Compound  Space group  Functional  Formation energy from the elements [eV/atom]
BaHgSe2  Pmc21  HSE06, corrected for spin-orbit coupling  -1.34